DFT results

When the (001) surface of La3Ni3Ge2 (Cmcm) (7.9 Å film) is calculated with DFT (r2SCAN), the computed electronic band gap is 0.00 eV.
We ran MS1 on a Cl substitutional on O in SrRu2O6 (P-31m, trigonal) (substitution level 1/18) (remark: doubtful: it includes the strain energy of another functional's geometry) and found that its substitution energy is -0.20 eV.
We ran DFT (r2SCAN) on the (101) surface of BaAl2Si2 (I4/mmm) (12.0 Å film) and found that its computed electronic band gap is 0.00 eV.
We ran hybrid DFT (HSE06) on the (110) surface of Sc2PdCu (P4/mmm) (9.2 Å film) and found that its E_vac − EF is 3.46 eV.
When a Nb substitutional on vanadium in HfVF6 (Fm-3m, cubic) (substitution level 1/4) is calculated with DD-PBE0, the computed widest band gap in the vicinity of the Fermi level is 4.004 eV, the computed gap between the highest occupied and lowest unoccupied levels is 4.004 eV and the largest local spin magnetic moment μ_spin is 2.735 μB.
When Zr2O (P4_2/mnm, tetragonal) is calculated with DFT (r2SCAN), the formation energy is -1.94 eV/atom.
We ran HISS on Zn substituting for Au (6-fold site) in LaAu5 (P6/mmm) (10% Zn) and found that its density of states N(E) averaged over approximately EF ± 0.4 eV is 0.451 states/eV per atom.
When Ca2LaTaO6 (C2/m, monoclinic) is calculated with r²SCAN+D3(BJ)-ATM, the CBM effective mass is 0.81 m_e.
We ran hybrid DFT (HSE06) on a Ni substitutional on Cu (site 1 of 4) in Cu10Sn3 (P6_3/m, hexagonal) (substitution level 1/20) (remark: doubtful) and found that its density of states N(E) averaged over approximately EF ± 0.4 eV is 0.188 states/eV per atom.
We ran DFT (r2SCAN) on Ga substituting for Al (site 2 of 3) in InAl3B2As6 (P1) (1 in 6) and found that its lattice constant a is 3.856 Å, its cell parameter along the b axis is 6.694 Å, its unit-cell edge length c is 10.38 Å, its average nearest-neighbor distance at the 4-coordinate dopant site is 2.418 Å and its volume change per atom is -0.058 %.
When an Au substitutional on Fe (next to 3 Co, 7 Fe and 4 Ge) in Fe4CoGe2 (R-3m, rhombohedral) (substitution level 1/16) is calculated with DFT (r2SCAN), the density of states N(E) averaged over approximately EF ± 0.4 eV is 0.548 states/eV per atom, the spin polarization around the Fermi energy is -34.58 %, the total magnetization of the cell is 42.11 μB and the largest local spin magnetic moment μ_spin is 2.837 μB.
When Sc2Pt4AlGe (Amm2) is calculated with DFT (PBEsol), the elastic-constant Debye temperature TD is 296.1 K.
We ran PET-OMat-S (machine-learned potential) on an Au substitutional on Ir in V6IrNi (Pm-3, cubic) (substitution level 1/4) and found that its substitution energy is 1.77 eV.
We ran BEEF-vdW on a neutral interstitial H atom in CaCoOS (Cmc2_1, orthorhombic) (periodic cell with 32 atoms) and found that its computed gap between the highest occupied and lowest unoccupied levels is 0.000 eV.
We ran DFT (PBEsol) on a neutral vacant Ti site in TiGaF6 (R-3, rhombohedral) (periodic cell with 32 atoms) and found that its total magnetization of the cell is 0.000 μB and its largest local spin magnetic moment μ_spin is 0.000 μB.
We ran DFT (r2SCAN) on a Cd substitutional on Al in Sc9ZrAl2 (P4/mmm, tetragonal) (substitution level 1/4) and found that its substitution energy is 0.42 eV.
When Ti3Ni5 (Amm2, orthorhombic) is calculated with DFT (PBEsol), the volume is 12.2 A^3/atom.
We ran DFT (PBEsol) on Pd8AgZn2(100) surface (C2/m, monoclinic) (19.6 Å thick film) and found that its computed electronic band gap is 0.00 eV.
We ran SCAN+rVV10 on a neutral vacant Hf site (site 2 of 2) in Hf2TiGeO8 (P2, monoclinic) (36-atom simulation cell, with respect to the elemental phases) (remark: doubtful: it includes the strain energy of another functional's geometry) and found that its defect formation enthalpy ΔHf is 16.56 eV.
When Au9Sn(010) surface (C2/m, monoclinic) (8.3 Å thick film) is calculated with hybrid DFT (HSE06), the computed electronic band gap is 0.00 eV.
When a Sb substitutional on S (site 3 of 7) in a sheet of W5S7Se3 (substitution level 1/14) is calculated with hybrid DFT (HSE06), the ionisation energy is 5.63 eV.
When YScFe2CGe2 (Cm) is calculated with hybrid DFT (HSE06) (remark: doubtful: it includes the strain energy of another functional's geometry), the formation energy is -0.24 eV/atom.
We ran DFT (PBEsol) on the (110) surface of WFe2Al (P4/mmm) (12.1 Å film) and found that its computed electronic band gap is 0.00 eV.
We ran hybrid DFT (HSE06) on BaCa2P2(10-11) surface (P-3m1, trigonal) (3.6 Å thick film) and found that its specific surface energy is 0.51 J/m².
We ran DFT (PBEsol) on a Zn substitutional on Pt (site 2 of 3) in CoPt5Ni4 (P4/mmm, tetragonal) (10% Zn-doped) and found that its density of states N(E) averaged over approximately EF ± 0.4 eV is 1.347 states/eV per atom, its spin polarization around the Fermi energy is -33.94 %, its total magnetization of the cell is 10.67 μB and its largest local spin magnetic moment μ_spin is 1.914 μB.
We ran r²SCAN+D3(BJ) on the (101) surface of Sc5ZrAu4 (P4/mmm) (9.8 Å film) and found that its specific surface energy is 1.86 J/m².
When Ga substituting for Pb in tetragonal PbTiO3 (P4mm) (16.7% Ga) is calculated with hybrid DFT (HSE06), the computed gap between the highest occupied and lowest unoccupied levels is 1.625 eV, the total magnetization of the cell is 1 μB and the largest local spin magnetic moment μ_spin is 0.413 μB.
We ran hybrid DFT (HSE06) on a neutral vacant Nb site in TaNb4Cu4Si4 (I4/m, tetragonal) (periodic cell with 26 atoms) and found that its density of states N(E) averaged over approximately EF ± 0.4 eV is 0.302 states/eV per atom.
When a neutral Hf vacancy in HfTiMo2N4 (C2/m) (32-atom cell) is calculated with DFT (r2SCAN), the density of states N(E) averaged over approximately EF ± 0.4 eV is 0.463 states/eV per atom.
We ran HISS on the (110) surface of Co2Pt2Cu (Imm2) (6.4 Å film) (remark: doubtful: the run may have ended in a false, metastable or unconverged electronic or spin state) and found that its density of states N(E) averaged over approximately EF ± 0.2 eV is 0.250 states/eV per atom, its spin polarization around the Fermi energy is -14.77 % and its largest local spin magnetic moment μ_spin is 2.468 μB.
When a neutral vacant Mg site (next to 1 Se and 3 Te) in Mg2Cd2SeTe3 (C2, monoclinic) (periodic cell with 32 atoms) is calculated with DFT (r2SCAN), the average outward relaxation of the first-neighbor shell around the defect is -0.145 Å and the displacement d_max of the most displaced host atom is 0.270 Å.
We ran DFT (r2SCAN) on a neutral vacant Sb site (site 7 of 7) in InGa6Sb7 (Cm, monoclinic) (periodic cell with 42 atoms) and found that its average outward relaxation of the first-neighbor shell around the defect is -0.421 Å and its displacement d_max of the most displaced host atom is 0.798 Å.